Simulation summary

In the lab, Mg2Sn (Fm-3m) shows a formation enthalpy of -76.57 kJ/mol, or -0.2645 eV/atom. At the DFT (PBEsol) level, cubic Mg2Sn (remark: doubtful: it includes the strain energy of another functional's geometry) shows an energy of formation of -0.22 eV/atom.
According to GFN1-xTB (tight binding), Ga3AlAs3Sb (Pmm2, #25) has a volume of 24.6 Å³/atom.